Simulation summary

crystal  system  theory  remark  result
clean, 2×1-reconstructed (001) face of silicon  band of the symmetric N-H stretch of NH2 bonded to Ge (one mode per cell) at the reacting site after the step NH3(g) → NH2* + H* (at neighbouring atoms of two dimers in one row (bare Ge and bare Ge)), supercell cross-section 2.4 nm²  rev-vdW-DF2  not checked against measurements; the product may have lower forms  IR intensity per cell from the dynamic dipole normal to the surface 1.6 km/mol
amorphous InGaZnO4 with a surface OH density of 6.9 nm⁻²  band of the antisymmetric deformation of CH3 bonded to C (mixed with the scissor of CH2 bonded to C and N; 4 modes per cell) at the reacting site before the step O-H* + O-SiH2(NEt2)* → (O)2SiH2* + HNEt2 (earlier: SiH2(NEt2)2 binds at O-H and loses NEt2 as HNEt2), supercell cross-section 1.2 nm²  PBEsol  not checked against measurements; one small patch, and a learned potential made the glass; rough, from few k-points  infrared intensity per cell, sum of the two in-plane polarizations 18 km/mol
hydroxylated α-Al2O3(0001) (15.3 bridging OH/nm²)  band of the torsion of CH3 bonded to Al (one mode per cell) at the reacting site after the step O-SiMe3* + Al2Me6 → O-Al2Me5* + SiMe4 (earlier: SiMe3(NMe2) binds at O-H and loses NMe2 as HNMe2), supercell cross-section 1.4 nm²  PBEsol  not checked against measurements; the product may have lower forms; less sure, as it couples to atoms that were held  IR intensity per cell from the dynamic dipole normal to the surface 4.6 km/mol
α-cristobalite SiO2(101) surface with 4.9 single silanol groups per nm²  band of the symmetric C-H stretch of CH2 bonded to C and O (3 modes per cell) at the reacting site after the step O-H* + Hf(OEt)4 → O-Hf(OEt)3* + EtOH, supercell cross-section 1.6 nm²  rev-vdW-DF2  not checked against measurements; the product may have lower forms  IR intensity per cell from the dynamic dipole normal to the surface 120 km/mol
β-Si3N4(0001) surface terminated with 6.0 NH2 and 6.0 NH per nm²  band of the antisymmetric N-H stretch of weakly hydrogen-bonded NH2 bonded to Si (one mode per cell) at the reacting site before the step N-H* + SiCl4 → N-SiCl3* + HCl, supercell cross-section 1.5 nm²  rev-vdW-DF2  not checked against measurements  IR intensity per cell from the dynamic dipole normal to the surface 3.7 km/mol
hydroxylated monoclinic HfO2(-111) slab carrying 2.3 bridging and 2.3 terminal OH groups per square nanometer  band of the O-H stretch of OH bonded to Hf (one mode per cell) at the reacting site before the step O-H* + MoO2Cl2 → O-MoO2Cl* + HCl, supercell cross-section 1.3 nm²  PBEsol  not checked against measurements  IR intensity per cell from the dynamic dipole normal to the surface 10 km/mol
clean Ru(0001)  band of the antisymmetric deformation of CH3 bonded to three Ru (4 modes per cell) at the reacting site before the step AlMe2* → AlMe* + Me* (earlier: AlMe3 monomer dissociates at its bond to Me), supercell cross-section 1.0 nm²  PBEsol  not checked against measurements; one Me had left the Al atom beforehand, which the equation doesn't show; other bonds also changed, which the equation doesn't show  IR intensity per cell from the dynamic dipole normal to the surface 0.0 km/mol
clean Cu(110)  band of the rock of CH3 bonded to N (mixed with the antisymmetric N-C stretch of CH3 bonded to N; the 4th highest in wavenumber of 4 such; one mode per cell) at the reacting site after the step SiMe3(NMe2) → SiMe3* + NMe2*, supercell cross-section 1.1 nm²  r²SCAN+rVV10  not checked against measurements; the product may have lower forms  IR intensity per cell from the dynamic dipole normal to the surface 0.0 km/mol
OH-functionalized 4H-SiC(0001) with one group per top-layer Si atom  band of the O-H stretch of weakly hydrogen-bonded OH bonded to Si (one mode per cell) at the reacting site after the step O-H* + Hf(NMe2)4 → O-Hf(NMe2)3* + HNMe2, supercell cross-section 1.0 nm²  rev-vdW-DF2  not checked against measurements; an idealized termination; the product may have lower forms  IR intensity per cell from the dynamic dipole normal to the surface 17 km/mol